DFT results

According to DFT-r2SCAN, A15 Mo3Ga [Pm-3n] has a mass per unit volume of 9.86 g/cc, a formation energy with respect to competing phases of -118 meV atom⁻¹, a cohesive energy per atom of 5.12 eV/atom and an electronic DOS g(EF) of 0.44 per eV per atom.
According to Boltzmann equation in the hybrid HSE06, wolframite-type MnMoO₄ [P2/c] (remark: without scattering by spins) has a max/min LTC anisotropy at room temperature (DFT-HSE06 + BTE) of 3.06, a HSE06-BTE phonon thermal conductivity at room temperature, minimised over all directions of 1.56 W/(m·K) and a HSE06-BTE ⟨κl⟩ at room temperature of 3.10 W/(m·K).
At the DFT-r2SCAN level, the (201̄) surface of Hf₅O₂ [C2/c] shows a γ_surf of 1.98 J m-2.
According to DFT-r2SCAN, Ag₅GaSn [C2/c] has a K0 of 88 GPa.